CsLiThS3 in Cmcm, No. 63 was studied in r²SCAN+rVV10, where its quadrupole coupling size (Li) equals 0.059 MHz, its highest NQR line (Li) equals 0.033 MHz, its field gradient Vzz (Th) equals 17.9 ×10²¹ V/m², its field gradient's asymmetry (Th) equals 0.95, its quadrupole coupling size (Th) equals 1348 MHz and its highest NQR line (Th) equals 360 MHz.
Within DFT-r2SCAN, K2ThGe2O6 in C2/m, No. 12 is found to have an electron density of states mass of 2.1 m_e, an effective density of conduction states at 300 K of 7.6e+19 per cm³, a distance to the next conduction band of 0.56 eV, a hole mass of 1.0 m_e, a hole density of states mass of 2.5 m_e and an effective density of valence states at 300 K of 9.7e+19 per cm³.
Within DFT-r2SCAN, MoFeAl in I4mm, No. 107 is found to have a Neel temperature of 425 K, a mean field temperature of 681 K, a Curie Weiss temperature of -410 K, a magnon bandwidth of 325 meV and a fastest magnon speed of 99 km/s.
Within DFT-r2SCAN, Ba2Pd4In5 in Fmmm, No. 69 is found to have a reflectance (450 nm) of 43 %, a reflectance (550 nm) of 54 %, a reflectance (633 nm) of 68 % and a reflectance (650 nm) of 69 %.
Sr6V9O2S22 in P-1, No. 2 was studied in DFT-HSE06, where its calculated least direct gap equals 1.08 eV.
K4CuGe2O7 in P-1, No. 2 was studied in DFT-HSE06, where its calculated band gap equals 3.95 eV.
Within r²SCAN+rVV10, Ba4SiAs4 in P-43n, No. 218 is found to have a nearest neighbours (Si–As) of 2.40 Å and a nearest neighbours (Ba–Si) of 3.33 Å.
Fe3Co2 in P4/mmm, No. 123 was studied in DFT-r2SCAN, where its nearest neighbours (Fe–Co) equals 2.45 Å and its nearest neighbours (Fe–Fe) equals 2.48 Å.
Nb2VRh9 in P4/mmm, No. 123 was studied in DFT-r2SCAN, where its permittivity at 633 nm (ε1) equals 1.3 and its permittivity at 633 nm (ε2) equals 49.
green phase BaTm2CuO5 was studied in r²SCAN+U, where its quadrupole coupling size (Cu) equals 71.1 MHz and its highest NQR line (Cu) equals 35.6 MHz.
Within DFT-r2SCAN, ErFe2Si2 in I4/mmm is found to have a site moments without 4f moments (Fe) of 2.57 μB and a site moments without 4f moments (Si) of -0.06 μB.
Within DFT-r2SCAN, Y2Cu3AlGe4 in P-4m2, No. 115 is found to have a permittivity at 633 nm (ε1) of 3.2 and a permittivity at 633 nm (ε2) of 23.
Within DFT-r2SCAN, CoRuAlSi in Pmmm, No. 47 is found to have a formation energy of -0.61 eV per atom.
Within DFT-r2SCAN, YMgPt4Si2 in Amm2 is found to have a unscreened plasma energy of free electrons of 4.13 eV, a least unscreened plasma energy over polarisations of 3.47 eV, a lowest plasmon of 17.77 eV, a sunlight absorbed by an opaque piece of 47 %, a daylight through a 10 nm film of 31 % and a width of hyperbolic range of 0.00 eV.
Within r²SCAN+rVV10, PuBr2Cl2 in Cmmm, No. 65 is found to have a sizes of spin moments (with spin-orbit coupling, Pu) of 3.70 μB and a net spin moment (with spin-orbit coupling) of 3.85 μB per formula unit.
Within DFT-r2SCAN, Sc6InAl5 in Immm, No. 71 is found to have a nearest neighbours (Sc–Al) of 2.92 Å and a nearest neighbours (Sc–In) of 2.97 Å.
TiMo2CoP4 in P-3m1, No. 164 was studied in DFT-r2SCAN, where its unscreened plasma energy of free electrons equals 3.73 eV, its least unscreened plasma energy over polarisations equals 3.64 eV, its lowest plasmon equals 21.48 eV, its sunlight absorbed by an opaque piece equals 48 %, its daylight through a 10 nm film equals 22 % and its width of hyperbolic range equals 0.00 eV.
The 121Sb Mössbauer spectrum of MgPd2Sb2 in Pmmn, No. 59 was studied in DFT-r2SCAN, where its mean isomer shift against InSb equals -1.12 mm/s.
Within r²SCAN+rVV10, Fr3H2I in P-3m1, No. 164 is found to have a volume of 40.8 Å³ per atom.
Within DFT-r2SCAN, NiRuIr in Ama2 is found to have a plasma frequency of 4.71 eV, a rms Fermi velocity of 2.97 ×10⁵ m/s, a resistivity times mean free path of 7.23 ×10⁻¹⁶ Ω m², a lowest plasma frequency of 3.94 eV, a highest plasma frequency of 5.18 eV and a resistivity times mean free path along best axis of 5.76 ×10⁻¹⁶ Ω m².
Within DFT-r2SCAN, Ni8Pd in I4/mmm, No. 139 is found to have a field gradient Vzz (Pd) of 0.66 ×10²¹ V/m², a field gradient's asymmetry (Pd) of 0.00, a quadrupole coupling size (Pd) of 10.6 MHz and a highest NQR line (Pd) of 3.17 MHz.
Sr3SnSe4 in Pmm2, No. 25 was studied in r²SCAN+rVV10, where its elastic constant (C11) equals 84.0 GPa, its elastic constant (C12) equals 14.1 GPa, its elastic constant (C13) equals 38.6 GPa, its elastic constant (C22) equals 111 GPa, its elastic constant (C23) equals 12.9 GPa and its elastic constant (C33) equals 75.6 GPa.
MgCu6Ga6 in Immm, No. 71 was studied in DFT-r2SCAN, where its permittivity at 633 nm (ε1) equals -14 and its permittivity at 633 nm (ε2) equals 28.
Within DFT-HSE06, KAtO3 in R3m is found to have a calculated band gap of 2.09 eV.